Calculated properties

pristine Si0.5Ge0.5(100) with buckled dimers in a p(2×2) arrangement, surface Ge atom (bonded to 3 Si, and to B of the adsorbate; 0.4 Å below the adsorbate-free surface's top heavy atom) beside reacted BCl3 (split into BCl2 (on Ge) and Cl (on Si)), at a coverage of 0.82/nm² by r2SCAN on r2SCAN+rVV10 geometries (remark: one random arrangement of the alloy; other products may be lower) => Bader charge of Ge (ground state) -0.12 e, Bader charge of Ge (with the core hole, counting its charge) -0.81 e
cubic Nb (#229), substitutional-interstitial Ta-O pair (Ta on the Nb site), 108-site supercell, pair separation 2.04 Å, 4 common host neighbors, O coordinated by 5 Nb by PBEsol on rescaled r2SCAN geometries (remark: not checked against measurements) => binding energy (positive if they attract) -0.036 eV
cubic AuAl2 (#225), W diffusion via vacancies, substitutional on the Al site, paired with V_Al by optB86b-vdW on r2SCAN geometries => magnetic moment of W (at the transition state) 0 μB
the gas-phase dissociative ionization e⁻ + AlMe2(iPr-amd) → AlMe2⁺ + iPr-amd + 2 e⁻, iPr-amd: N,N'-diisopropylacetamidinato by B2GP-PLYP-D3(BJ)//ωB97X-D3(BJ) (remark: not checked against measurements) => thermochemical threshold energy at 0 K 11.46 eV
amorphous HfO2 surface with F at an areal density of 6.7 atoms/nm², Ru atom (bonded to 10 C) of intact adsorbed Ru(EtCp)2, at a coverage of 0.84/nm² by r2SCAN+rVV10 (remark: one small patch, and a learned potential made the glass; the surface is metastable, as it has a lower form) => shortest bond length Ru-C 2.14 Å, longest bond length Ru-C 2.21 Å, height above the adsorbate-free surface's top heavy atom 0.8 Å
gaseous MnCl(CO)4, name: tetracarbonylchloromanganese by binary-encounter-Bethe (BEB) theory on G0W0 levels//ωB97X-D3(BJ) (remark: not checked against measurements) => total electron-impact ionization cross section at 70 eV 18.4 Å², total electron-impact ionization cross section at 100 eV 18.7 Å², total electron-impact ionization cross section at 200 eV 16.1 Å², total electron-impact ionization cross section at 500 eV 10.1 Å², total electron-impact ionization cross section at 1000 eV 6.30 Å²
amorphous indium zinc oxide with an atomic In:Zn ratio of 1:5, O atom (bonded to 4 Zn; 3.06 Å from the defect) (the lower in shift of 2 such) at an O vacancy holding one H (charge -1; as H on metal; the missing O was bonded to 2 In and 2 Zn; nearest metals Zn at 1.8 Å, Zn at 2.0 Å, In at 2.3 Å, In at 2.7 Å and Zn at 3.4 Å) by r2SCAN (remark: not checked against measurements; a learned potential made the glass; it may ionize in a larger cell; metals trap two of the electrons, and in HSE06 such forms are almost never as stable as charge +1; without the cell's charged background, about 0.2 eV higher per unit of positive charge; with the core hole its sign may differ) => initial-state O 1s binding-energy shift (relative to its element's mean in the defect-free film) 0.12 eV, initial-state O 1s binding-energy shift (relative to the same atom without the defect) 0.04 eV
Ti-site Mg in amorphous TiB2, avg. over sites by RPBE on r2SCAN geometries (remark: not checked against measurements; a learned potential made the glass) => substitution energy (against bulk Mg and bulk Ti) 2.07 eV
hexagonal La2O3 (#164), Y_La-H_i, defect charge of -1 by r2SCAN => Bader charge of La (mean over 2 atoms 5.4 Å from the defect's centre) 2.08 e, Bader charge of La (one atom 6.1 Å from the defect's centre) 2.08 e, Bader charge of La (one atom 6.2 Å from the defect's centre) 2.08 e
Si(111):H (one H per top-layer Si), reaction Si-H* + Zr(NMe2)4 → Si-Zr(NMe2)3* + HNMe2 (ligand exchange on a hydrogen-ended surface), 1.15 nm² supercell by r2SCAN+rVV10 => H-N distance at the transition state (a bond that the reaction forms) 1.33 Å, Zr-Si distance at the transition state (a bond that the reaction forms) 4.71 Å, Si-H distance at the transition state (a bond that the reaction breaks) 1.81 Å, Zr-N distance at the transition state (a bond that the reaction breaks) 2.18 Å, lower bound on the transition state's imaginary frequency 914 cm-1
Al/Ru-terminated RuAl(110) with O in a subsurface interstitial position, adsorbate density 5.3 O nm⁻² (4/cell), lowest-energy position of the weakest-bound atom for depths from 2.15 to 4.3 Å, remaining adsorbates on the surface by RPBE on rescaled rev-vdW-DF2 geometries (remark: the same calculation in rev-vdW-DF2 missed its lab check on pure metals) => energy relative to O on the surface 2.29 eV
α-cristobalite SiO2(101) with 4.9 single silanols per nm², C atom (in C4H11HfO2; bonded to 3 H and C; one of 2 alike) of the adsorbed product of the step O-Hf(OEt)3* → O-HfH(OEt)2* + MeCH=O (earlier: Hf(OEt)4 monomer binds at O-H and loses OEt as EtOH), coverage 0.61 per nm² by PBEsol ΔSCF on r2SCAN+rVV10 geometries (remark: its lab check passed, but had no case like this; the product may have lower forms) => core-level C 1s binding energy (from the vacuum level of the adsorbate-free surface, calibrated to one measured line) 290.32 eV
amorphous In-Zn oxide (In:Zn = 5:1), O atom (bonded to 4 In; 3.55 Å from the defect) at interstitial H (charge +1; as a hydroxyl; nearest metals In at 2.6 Å, In at 2.7 Å, In at 2.7 Å, In at 2.8 Å and In at 2.8 Å) by HSE06 on r2SCAN geometries (remark: such values missed their lab check; a learned potential made the glass) => quadrupole coupling C_Q of ¹⁷O 1.54 MHz
ZrO2 (Pca21), Li on Zr's site by r2SCAN => unpaired electrons (charge +2) 1, local moment on the Li atom (charge +2, in its PAW sphere) 0.00 μB
pristine (110) facet of Cu, ordered monolayer of the phosphonic acid C6H7O3P (R-PO(OH)2 → RPO3H* + ½ H2, R = phenyl) by BEEF-vdW on rev-vdW-DF2 geometries (remark: not checked against measurements; a thicker slab binds a little more weakly; a small difference, which magnifies errors; at one density or more, a proton has passed between the heads, so the equation gives their average form) => reaction energy per added molecule (on going from 3.72 to 4.46 per nm², negative if favourable) -0.6 eV
gas-phase abstraction Pt(CH3)3Cp + CH3 → Pt(CH2)(CH3)2Cp + CH4 by ωB97M-V//ωB97X-D3(BJ) (remark: this method missed its lab check on transition metals' reaction enthalpies) => reaction enthalpy at 298 K -21.0 kJ/mol, Gibbs energy of reaction at 100 °C and 1 bar -20.4 kJ/mol, Gibbs energy of reaction at 200 °C and 1 bar -20.5 kJ/mol, Gibbs energy of reaction at 300 °C and 1 bar -20.6 kJ/mol, Gibbs energy of reaction at 400 °C and 1 bar -20.6 kJ/mol
gas-phase ligand-exchange reaction ZrH3Cl + AlH3 → ZrH4 + AlH2Cl by collision-limit rate theory on ωB97M-V//ωB97X-D3(BJ) (remark: not checked against measurements; no saddle was found, and the real rate may be far lower; the pair may be trapped as a complex) => log10 of an upper bound on the rate constant in cm³ molecule⁻¹ s⁻¹ (100 °C, high-pressure limit) -17.7, log10 of an upper bound on the rate constant in cm³ molecule⁻¹ s⁻¹ (200 °C, high-pressure limit) -16.0, log10 of an upper bound on the rate constant in cm³ molecule⁻¹ s⁻¹ (300 °C, high-pressure limit) -14.8, log10 of an upper bound on the rate constant in cm³ molecule⁻¹ s⁻¹ (400 °C, high-pressure limit) -14.0
pre-reaction complex of the gas-phase protolysis Ti(OH)2Cl2 + H2O → Ti(OH)3Cl + HCl, spin singlet by ωB97M-V//ωB97X-D3(BJ) (remark: not checked against measurements) => enthalpy at 298 K relative to the separated reactants -39.6 kJ/mol
tetragonal (P42/nmc) HfO2 with Sc on 6.25% of the cation sites and Mo on 3.12% of the cation sites, stress-free, one quasi-random Hf29Sc2MoO64 cell by r2SCAN+rVV10 (remark: not checked against measurements) => Hill bulk modulus 195 GPa, Hill shear modulus 52 GPa
amorphous In-Ga-Zn-O (In:Ga:Zn = 2:3:1), In atom (bonded to 5 O; to 6 O without the defect; 2.46 Å from the defect) at an O vacancy (charge +2; the missing O was bonded to 2 In and 2 Ga; nearest metals Ga at 2.4 Å, In at 2.5 Å, Ga at 2.6 Å, In at 2.9 Å and In at 3.6 Å) by HSE06 on r2SCAN geometries (remark: such values missed their lab check, which had only other elements; a learned potential made the glass) => quadrupole coupling C_Q of ¹¹⁵In 191 MHz
amorphous Ga-Zn oxide (Ga:Zn = 5:1), O atom (bonded to 2 Ga and 1 Zn; 3.64 Å from the defect) at interstitial H (charge -1; as a hydroxyl; nearest metals Ga at 2.4 Å, Ga at 2.5 Å, Ga at 2.6 Å, Ga at 2.6 Å and Ga at 2.9 Å) by LAK on r2SCAN geometries (remark: such values missed their lab check; a learned potential made the glass; metals trap two of the electrons; includes a lasting rearrangement of the glass) => quadrupole coupling C_Q of ¹⁷O 4.21 MHz
cubic ordered Mg0.75Cd0.25Te (#215), Sn_Te center, ordered phase of the alloy, optimal growth conditions for incorporation, chemical potentials of 0 eV (Sn) and -1.03 eV (Te) relative to their elemental references by r2SCAN+rVV10 with HSE06 band edges (remark: not checked against measurements) => formation energy with Fermi level at valence band top (charge +3) 0.67 eV, formation energy with Fermi level at valence band top (charge +2) 0.74 eV, formation energy with Fermi level at valence band top (charge +1) 1.81 eV, formation energy with Fermi level at valence band top (charge 0) 2.60 eV, formation energy with Fermi level at valence band top (charge -1) 4.33 eV, formation energy with Fermi level at valence band top (charge -2) 6.79 eV
amorphous indium gallium oxide with an atomic In:Ga ratio of 1:2, In atom (bonded to 6 O; 3.82 Å from the defect) at an O vacancy (charge 0; the missing O was bonded to 1 In and 2 Ga; nearest metals In at 1.7 Å, Ga at 1.8 Å, Ga at 2.8 Å, Ga at 3.1 Å and In at 3.3 Å) by r2SCAN (remark: not checked against measurements; a learned potential made the glass; includes a lasting rearrangement of the glass; with the core hole its sign may differ) => initial-state In 1s binding-energy shift (relative to its element's mean in the defect-free film) 0.01 eV, initial-state In 1s binding-energy shift (relative to the same atom without the defect) -0.29 eV
rock-salt MgO, Ga_Mg-Sc_Mg, charge +1, spin 1/2, about C2v symmetry, nucleus: Mg with 6 O at 2.07 to 2.11 Å, 4.24 Å from the atom with the most spin, mean of 2 alike by DD-PBE0 on HSE06 geometries (remark: this charge is never the stable one) => quadrupole coupling eQVzz/h of ²⁵Mg -1.84 MHz, net spin on the atom (in its Voronoi cell) 0.008 electrons
RhAl (Pm-3m), Mn migration by the vacancy mechanism, on Al's site, paired with a vacancy of Al by optB86b-vdW on r2SCAN geometries (remark: the same calculation in r2SCAN missed its lab check) => activation energy of diffusion at a fixed vacancy concentration 2.61 eV
single Ru adatom on 1 ML pseudomorphic Ru/Ta(110) by transition-state theory on RPBE (remark: not checked against measurements; the adatom is partly embedded, or the surface buckles under it; the clean slab's structure differs between functionals; the added element's arrangement is assumed; the prefactor is assumed, and may be tenfold off) => rate per path of exchange with a surface atom (25 °C) 200000 s⁻¹, rate per path of exchange with a surface atom (100 °C) 8.1e+06 s⁻¹, rate per path of exchange with a surface atom (250 °C) 5.9e+08 s⁻¹, rate per path of exchange with a surface atom (400 °C) 6.8e+09 s⁻¹
Ge(100)-(2×1) with every dimer capped by one OH and one H, the OH groups aligned on one side of the row, C atom (in C4H12NSi; bonded to 3 H and C; one of 2 alike) of the adsorbed product of the step O-H* + SiH2(NEt2)2 → O-SiH2(NEt2)* + HNEt2, at a coverage of 0.78/nm² by HSE06 ΔSCF on r2SCAN+rVV10 geometries (remark: not checked against measurements; the product may have lower forms) => core-level C 1s binding-energy shift (relative to C bonded to 3 H and C in gaseous SiH2(NEt2)2) -0.57 eV
clean (100) facet of TiN, ordered monolayer of the sulfonic acid C10H5F17O3S (R-SO3H → RSO3* + ½ H2, R = 1H,1H,2H,2H-perfluorodecyl), packing density 2.8 molecules/nm², 1 per supercell by rev-vdW-DF2 (remark: not checked against measurements) => reaction energy per molecule (from the uncoated surface and the gas, negative if favourable) -3.37 eV, reaction energy per area (from the uncoated surface and the gas, negative if favourable) -9.4 eV/nm², work function of the uncoated surface 3.20 eV
AlN:Mg,Zr (16.7 and 16.7 cat%, respectively), layered hexagonal structure with the layers fixed flat, wz (0001) in-plane lattice, ε_∥ = -3%, 1 SQS, Al32Mg8Zr8N48 by r2SCAN (remark: not checked against measurements) => energy relative to the wurtzite film 478.4 meV per formula unit
amorphous phase of Si4O5N2, reaction Si-O + HBr → Si-Br + H-O of one molecule with one Si-O bond, a single typical 1.66 Å bond between the attacked Si (bound to 3 O, 1 N) and the leaving O (bound to 2 Si, bond angle 93°) by transition-state theory on r2SCAN+rVV10 (remark: not checked against measurements; a learned potential made the glass; the attacked bond doesn't fully break; no tunnelling or back reaction) => log10 of the prefactor in s⁻¹ (including the zero-point term, 900 °C) 13.1
ordered Hf0.5Zr0.5O2 (#7), W_Hf-H_i, polar orthorhombic phase, Hf and Zr in alternate (001) planes, charge +1, spin 1, about C1 symmetry, nucleus: W with 7 O at 2.03 to 2.21 Å and 1 H at 2.41 Å, part of the defect and with the most spin by HSE06 (remark: transition-metal guests' couplings missed their lab check; much of the isotropic part may be the PAW potential's error; the PAW potential made test molecules' isotropic parts too large; the orbital term is left out, and may be large; the isotropic part lacks core polarization; in a test radical the isotropic part was over 25% off the all-electron value) => principal ¹⁸³W hyperfine value (smallest in size) -166 MHz, principal ¹⁸³W hyperfine value (middle in size) -193 MHz, principal ¹⁸³W hyperfine value (largest in size) -197 MHz
H2 adsorbed on ethylbenzene-precovered Ru(10-15) (2.4 PhEt/nm²), 1.69 nm² cell, PhEt: ethylbenzene by r2SCAN+rVV10//rev-vdW-DF2 (remark: the same calculation in rev-vdW-DF2 missed its lab check on clean surfaces; an adsorbed state may be short-lived; it may split as it lands; the clean surface's cell may differ in width; it binds differently on the clean surface) => change in adsorption energy from the clean surface (positive if weaker) 0.69 eV